DFT results

formula  case  method  remark  weakest principal silicon-29 hyperfine coupling [MHz]  ²⁹Si A-tensor principal component of second-largest magnitude [MHz]  ²⁹Si A-tensor eigenvalue of greatest magnitude [MHz]
4H-SiC  Si_C-Sc_Si, 4H polytype, charge 0, spin 1/2, on the quasi-cubic site of C and the quasi-cubic site of Si, about C3v symmetry, nucleus: Si with 3 Si at 2.17 to 2.18 Å and 1 Sc at 2.53 Å, part of the defect and with the most spin  DFT-HSE06  the isotropic part lacks core polarization  -66.8  -66.8  -266
Si  Sn_Si-Au_Si, charge 0, spin 1/2, about Cs symmetry, nucleus: Si with 4 Si at 2.36 to 2.37 Å, 3.82 Å from the atom with the most spin, mean of 2 alike  DFT-HSE06  the isotropic part lacks core polarization  -9.58  -9.91  -17.6